| Formula | Symmetry | System | Functional | E<sub>surf</sub> [J/m^2] |
|---|---|---|---|---|
| titanium(II) sulfide (TiS) | #187 | (11-20) facet, slab thickness = 9.8 Å | PET-OMat-S (machine-learned potential) | 1.4 |